Simulation summary

[DFT-r2SCAN] Ag7ZnCr8Hf8S32 (Fmm2): shear modulus μ = 28 GPa, Young's modulus E = 75 GPa
[r2SCAN+rVV10] Hf-Be-Tl compound HfBeTl (Cmcm): formation energy E_f of the most favorable swap defect between two different elements = 1.45 eV
[DFT-r2SCAN] LaNi2ZnAl4 (Immm), (103) surface, no spin: WF = 3.95 eV
[DFT-r2SCAN] scandium indium oxide Sc3InO (Pm-3m), (110) slab: specific surface energy = 1.41 J/m²
[DFT-r2SCAN] Sc-Ir-Zn compound Sc4Ir3Zn (I4/mmm): bulk modulus = 151 GPa
[DFT-r2SCAN] titanium zinc antimonide Ti5ZnSb2 (I4/mcm): bulk modulus = 126 GPa
[the study of a defect (r2SCAN, against HSE06's band edges)] rubidium lithium vanadium oxide Rb2LiVO4 (Cmc2_1), H at an interstitial site: energy of formation of the defect with the Fermi energy at the gap centre, in the growth limit that favours it = 1.21 eV
[r2SCAN+rVV10] scandium gallium oxide ScGaO3 (C2/m): shear modulus μ = 70 GPa, Young's modulus E = 183 GPa